| Crystal | Symmetry | System | Functional | Remark | Result |
|---|---|---|---|---|---|
| Ti6CSb2 | Fm-3m | - | PET-OMat-S (machine-learned potential) | - | lowest zone-centre optic mode frequency (negative when imaginary) 86.61 cm⁻¹ |
| tetragonal Al8 Fe4 Sc1 | I4/mmm | substitutional nickel impurity at the iron site (Ni_Fe), 1 in 8 | r²SCAN | - | electronic DOS in a window of about ±0.4 eV centered on the Fermi energy 0.452 states/eV per atom; spin polarization near the Fermi level -31.42 %; total spin moment per cell 11.22 μB; highest spin magnetic moment among all atomic sites 1.934 μB |
| InAl5Sb6 | Pm | neutral In vacancy, 48-atom cell | r²SCAN | doubtful | total spin moment per cell 0.257 μB; highest spin magnetic moment among all atomic sites 0.061 μB |
| cubic Cu2 P1(111) surface | Fm-3m | 6.2 Å film | r²SCAN | - | electronic DOS in a window of about ±0.2 eV centered on the Fermi energy 0.811 states/eV per atom |
| tetragonal Se4 Si1 Y5 | I4/m | - | GGA-PBEsol | - | elastic stiffness coefficient c33 209.4 GPa; elastic stiffness coefficient c44 30.46 GPa; polycrystalline Poisson's ratio ν (Hill average) 0.259; polycrystalline longitudinal elastic wave velocity vl 5.081 km/s; transverse sound velocity vt of the polycrystalline aggregate 2.898 km/s; Debye temperature from elastic constants 335.6 K |
| rhombohedral Ge4 Pd3(11-20) surface | R-3m | 9.8 Å film | r²SCAN | - | electronic DOS in a window of about ±0.2 eV centered on the Fermi energy 0.344 states/eV per atom |
| cubic Au1 Ir2 Te4 | Fd-3m | substitutional phosphorus impurity at the tellurium site (P_Te), 1 in 32 | BEEF-vdW | - | electronic DOS in a window of about ±0.4 eV centered on the Fermi energy 0.388 states/eV per atom |
| orthorhombic La1 Pt1 Si2 | Cmcm | - | HSE | - | atomic volume 19.5 Å^3/atom |
| tetragonal Sn9 Sr1 Y2 | P4/mmm | substitutional hafnium impurity at the yttrium site (Hf_Y), 1 in 4 | r²SCAN | - | electronic DOS in a window of about ±0.4 eV centered on the Fermi energy 0.472 states/eV per atom |
| orthorhombic Al1 In2 N1 P2(010) surface | Imm2 | 9.8 Å film | HSE | - | calculated lowest direct band-gap energy E_dir 0.799 eV |
| elpasolite Rb2NaCrF6(110) surface | - | 8.9 Å film | HSE | - | conduction band minimum below the vacuum level 1.86 eV |
| monoclinic ordered Hg0.6Zn0.4Se | Cm | neutral missing mercury atom (v_Hg) (site 1 of 3), 30-atom cell | r²SCAN | - | mean radial displacement of the defect's first coordination shell (positive outward) -0.255 Å; displacement d_max of the most displaced host atom 0.306 Å |